First-principles data

Calculations on AsBiSb2SeTe5 (Cm) with LDA (remark: doubtful: it includes the strain energy of another functional's geometry) yield a mixing enthalpy with respect to Cm BiSb3SeTe5 and Cm BiAs3SeTe5 of 12.61 meV per atom. With PBEsol, we obtain for the (001) surface of Ta2WSi6 (C222) (19.6 Å film) an average nearest-neighbor distance of 2.545 Å, a slab thickness between the outermost nuclei of 17.50 Å and a smallest interatomic separation of 2.509 Å. With LDA, we obtain for AlAsGaSb (Cm) (remark: doubtful: it includes the strain energy of another functional's geometry) a formation enthalpy of -0.26 eV atom⁻¹. Calculations on a (100)-oriented nickel disilicide surface (I4/mcm) (8.2 Å thick film) with r²SCAN yield a surface energy σ of 1.29 J m⁻².